r2SCAN+rVV10 gives a SnS-type SnSiSeTe monolayer in which Si and Se sit on the upper side and Sn and Te on the lower side (uniform polarization reversal, lattice kept fixed, s = all-atom arc length along the path) (remark: not checked against measurements) a polar displacement of the metals along the armchair axis at s = 0.26 Å of 0.57 Å, a polar displacement of the metals along the armchair axis at s = 0.49 Å of 0.42 Å, a polar displacement of the metals along the armchair axis at s = 0.72 Å of 0.23 Å, a polar displacement of the metals along the armchair axis at s = 0.99 Å of 0.10 Å, a polar displacement of the metals along the armchair axis at s = 1.26 Å of -0.09 Å and a polar displacement of the metals along the armchair axis at s = 1.55 Å of -0.32 Å.